Formula	Space group	Case	Method	Result
Zr6Ti2Re	R-3	(12-32) surface	r2SCAN	vacuum work function 3.29 eV
intermetallic TiTaW$_2$	Fm$\bar{3}$m	-	r2SCAN	V/N 16.4 A^3/atom
lithium indium antimonide LiInSb$_4$	F222	-	r2SCAN+rVV10	V/N 31.0 A^3/atom
niobium vanadium technetium oxide Nb$_{17}$V$_6$Tc$_8$O$_{16}$	P4/mmm	-	r2SCAN, with independent particles	k (film, λ = 365 nm) 3.20; optical constant n of the film at a wavelength of 365 nm 2.84